Zn5STe4 in Imm2 | PET-OMAD-S (machine-learned potential) | cell volume per atom 26.0 Å3/atom
double perovskite AlNbO6Sr2, +2% (111) biaxial strain | DFT-HSE06 | cell volume per atom 12.1 Å3/atom
AlOSc2Ti in P4/mmm, tetragonal | DFT-r2SCAN | cell volume per atom 15.7 Å3/atom
ZnCdTe2 in P-4m2, 4 + 4 superlattice | bond-order (force field) | cell volume per atom 30.6 Å3/atom
LiNaSe3Zr in C2/m, monoclinic | DFT-HSE06 | cell volume per atom 22.4 Å3/atom
Sb2Zn in I4_122, tetragonal | DFT-HSE06 | cell volume per atom 28.0 Å3/atom
CsF6LiZr in P312, trigonal | r2SCAN+D3(BJ)-ATM | cell volume per atom 18.4 Å3/atom
AlInP2 in P-4m2, tetragonal, under 1.5 GPa pressure | MS0 | cell volume per atom 22.7 Å3/atom
CaMgAu2 in C2/m | DFT-r2SCAN | cell volume per atom 22.0 Å3/atom
CdHg3SeTe3 in R3m, rhombohedral | DFT-PBEsol | cell volume per atom 32.9 Å3/atom
Hf3ScTi2 in Amm2, orthorhombic | HSE03 | cell volume per atom 21.1 Å3/atom
As3CuTi2 in P-4m2, tetragonal | DFT-HSE06 | cell volume per atom 15.9 Å3/atom